Calculated properties

formula & symmetry & case & method & remark & ionization energy [eV] \\
\hline
HfGeO$_4$ & P$\bar{4}$2$_1$m, #113 & (1 0 0) face, 11.6 Å film & HISS & - & 9.32 \\
B-Ta$_2$O$_5$ & - & (0 0 1) face, 5.4 Å film & GGA-PBEsol & - & 7.51 \\
K6O2Se & P-31m & (11-20) surface, 6.9 Å film & HISS+SOC & - & 3.01 \\
SnAg$_2$STe$_2$ & Cmc2$_1$, #36 & (1 0 0) face, 19.9 Å film & r²SCAN & - & 5.12 \\
CoTeO$_3$ & Pnma, #62 & (0 0 1) face, 7.9 Å film & GGA-PBEsol & not the ground state & 4.53 \\
ZnSrO$_2$ & Pnma, #62 & (0 1 0) face, 8.3 Å film & r²SCAN & - & 4.28 \\
In2TeSe & P63mc & sheet, 2 layers & vdW-DF2 & doubtful & 6.06 \\
HgCd$_4$Se$_5$ & I$\bar{4}$m2, #119 & (1 0 0) face, 8.6 Å film & DFT-LDA & - & 5.79 \\
PdBa$_2$PH & P2$_1$/m, #11 & (0 1 0) face, 8.8 Å film & r²SCAN & - & 2.58 \\
W$_2$ZrO$_8$ & - & 2D sheet & r²SCAN & - & 9.32 \\
BiPdCuSe$_3$ & P2$_1$2$_1$2$_1$, #19 & (0 1 0) face, 11.9 Å film & GGA-PBEsol & - & 5.12 \\
LiNa$_2$PSe$_4$ & I$\bar{4}$, #82 & (1 0 0) face, 10.7 Å film & HSE & - & 6.12 \\
PbAg$_2$Br$_4$ & C2/m, #12 & (1 1 0) face, 8.5 Å film & HSE03 & - & 6.82 \\
Al$_2$InAs$_3$ & Cc, #9 & (0 1 0) face, 18.5 Å film & optB86b-vdW & - & 5.28 \\
IrAsTe & P2$_1$3, #198 & (0 0 1) face, 15.4 Å film & GGA-PBEsol & - & 4.92 \\
Cs2RbFeF6 & Fm-3m & (110) surface, 13.0 Å film & HISS & - & 8.21 \\